Calculated properties

According to r2SCAN, the (001) surface plane of epsilon1-Cu3Ge [Pmmn] has a work function Φ of 4.63 eV. As measured, Cu3Ge (ε1 (orthorhombic), Pmmn) has a work function of 4.47 eV (film, epitaxial on c-plane sapphire, twinned, average over surface, KPFM).

According to r2SCAN, orthorhombic Ni2H [Pnnm] has a width of the photon-energy range with indefinite permittivity of 0.00 eV, a CIELAB chroma C*_ab of 4, a perceptual lightness L* of 82, an a* of -1, a b* color value (+ yellow, − blue) of 3 and a lowest of the three principal plasma energies of 4.93 eV.

At the r²SCAN+rVV10 level, Sc2Cd2O [Fd-3m] shows a modulus of rigidity (G) of 35 GPa and an elastic modulus (E) of 92 GPa.

According to r2SCAN, trigonal Ga8ON7 [P3m1] has a ρ_calc of 5.99 g/cm3, a decomposition energy (negative if stable) of 115 meV per atom, a crystal binding energy relative to isolated atoms of 4.37 eV per atom and a DOS at E_F of 0.08 per eV per atom.

According to r2SCAN, cubic AgGaAl [F-43m] has an enthalpy of formation of 0.05 eV per atom.

At the r2SCAN level, tetragonal TiMo2 [I4/mmm] shows a modulus of rigidity (G) of 88 GPa and an elastic modulus (E) of 231 GPa.

According to r²SCAN+U, the (201) surface plane of orthorhombic CsCuO [Pnma] has an E_surf of 0.34 J m⁻².

At the r²SCAN, from the Fermi surface level, tetragonal VGe2 [I4/mmm] shows a mean plasma frequency of 4.74 eV.

At the r²SCAN+rVV10 level, SiC3 [Pnnm] shows a spectral width of the transparent region above the lowest plasmon frequency of 0.00 eV, a width of the photon-energy range with indefinite permittivity of 1.93 eV, a CIELAB chroma C*_ab of 17, a perceptual lightness L* of 65, an a* of -2 and a b* color value (+ yellow, − blue) of 17.

At the r²SCAN+rVV10 level, GaAl(H2S)BrCl5·H2O [P21] shows an average volume per atom of 20.9 A^3/atom.

According to HSE06, Pb4SnSe5 [I4/m] has a calculated lowest direct bandgap of 0.41 eV.

According to r²SCAN+rVV10, tetragonal Cu4MoO5 [I-4] has an average volume per atom of 13.0 A^3/atom.

At the HSE06 level, LuPtN [F-43m] shows a calculated band gap of 0.00 eV.

At the HSE06 level, hexagonal Rb3NaCuSiAs3 [P-6] shows a calculated band gap of 0.95 eV.

At the r²SCAN+DMFT at 600 K with a fixed double counting level, hexagonal YMnGa [P-62m] shows a change in resistivity ρ on lowering the assumed scattering rate from Γ to Γ/10 of 3 %, a thermoelectric power factor S²σ of the paramagnetic phase at 600 K from DMFT of 0.2 μW/(cm K²) and an electronic thermal conductivity κ_e in the paramagnetic state at 600 K from DMFT of 6.1 W/m·K.

According to r2SCAN, rhombohedral LiWSbO6 [R3] has a net spin moment of 0.00 μB per atom.